First-principles data

Formula	Symmetry	Case	Method	Remark	Electron effective mass [m_e]	observed
platinum diphosphide	Pa-3	fixed PtAs2 cell	PBE	doubtful: the gap is so narrow that the bands may be inverted	0.12	-
Se2SiO6	P2_1/c	-	r²SCAN	doubtful	1.15	-
wurtzite cadmium selenide	P6_3mc	-	PBEsol	-	0.05	electron mass = 0.13 m_e (wurtzite, 300 K)
ScTaO4	P21	+3% biaxial strain in the (100) plane	LDA	-	1.55	-
In8HfSiO16	P-1	at 6 GPa	TPSS	-	0.24	-
WMoSe2Te2	P3m1	-	PBE+D3(BJ)	-	0.46	-
TiAlSc2O6	R32	-	PBE	-	1.77	-
Si2C3	I-4m2	-	GFN1-xTB (tight binding)	-	0.54	-
LaSnAlTiO6	F-43m	-1.2% uniaxial strain along [001]	PBEsol	-	1.35	-
Zr2PtNiSn2	R3m	-	AM05	-	0.86	-
cubic sodium tungstate	-	biaxially strained by +1.6% in the (001) plane	PBE	-	0.56	-
SnO2	Cc	-	vdW-DF-cx	-	0.45	SnO2 (P42/mnm): electron mass = 0.3 m_e (density-of-states)
CdAl4O7	C2/c	-	WC	-	0.40	-
CrAl3O6	R3	-	PBE	doubtful: the k-points may have missed a band edge, or a crossing of bands	2.76	-
Li2TaSbO6	R3	biaxially strained by +1.2% in the (11-20) plane	RPBE	doubtful	0.67	-
ordered AlSe0.625S0.375	Pm	biaxially strained by +2.4% in the (001) plane	optB88-vdW	-	0.47	-
Hf2ZrSiO8	P2	-	PBE+U	-	0.93	-
CuBS2	I-42d	biaxially strained by +2.4% in the (001) plane	PBEsol	-	0.43	-
AlB2N3	Cmc2_1	at 4 GPa	GLLB-SC	-	0.89	-
Y2GaScN4	P3m1	at 3 GPa	PBE	-	0.31	-
Sc2InN3	P-3m1	-	PBE	-	0.52	-
GeHf2N4	Pm	-	PBEsol	-	0.41	-
ordered Mg0.5Cd0.5S	R-3m	-2.4% strain along the [11-20] axis, no transverse cell relaxation	PBE+D4	doubtful	0.29	-
ordered In0.125Al0.875N	Cm	-	PBEsol+D3	-	0.30	-